ZrNb2Te6 in P-31m, on the lattice of ZrTi2Te6 by HSE06 hybrid DFT → calculated band gap 0.00 eV
LiCdPTe4 in I-4, under uniaxial strain of -2.4% in the [110] direction by DFT-LDA → volume 30.5 Å³/atom
TiAl7 in Fm-3m by EAM (force field) → lowest optical phonon at the zone centre (negative if imaginary) 90.77 cm⁻¹
Y4Si3Ge5 in C2 by PET-OMAD-S (machine-learned potential) → volume 20.2 Å³/atom
VSi in P213 by RPA@r2SCAN → energy of formation -0.42 eV/atom
CsRbAgSb in Ama2 by r2SCAN meta-GGA → calculated band gap 1.54 eV
TlAlS2 in I4/mcm by SG4 → volume 23.7 Å³/atom
In4PAs2Sb in P-4m2 by r2SCAN meta-GGA → elastic constant C44 35.63 GPa, Poisson's ratio (Hill average) 0.288, Vickers hardness (empirical estimate) 4.102 GPa, longitudinal speed of sound in a polycrystal 4.117 km/s, transverse speed of sound in a polycrystal 2.245 km/s, elastic Debye temperature 241.7 K
TaSn in Cmmm by HSEsol → density of states within about 0.4 eV of the Fermi level 0.408 states/eV per atom
AgAlS2 in P-4m2, pressure: 1.5 GPa by DFT-LDA → static permittivity 8.2
NbV2Au9 in P-3m1 by HSE06 hybrid DFT → density of states within about 0.4 eV of the Fermi level 0.415 states/eV per atom, spin polarisation near the Fermi level 7.25 %, largest spin moment on one atom 2.737 μB
SbTlF6 in R-3 by SevenNet-l3i5 (machine-learned potential) → elastic constant C44 5.56 GPa, Poisson's ratio (Hill average) 0.210, longitudinal speed of sound in a polycrystal 1.331 km/s, transverse speed of sound in a polycrystal 0.806 km/s, elastic Debye temperature 93.33 K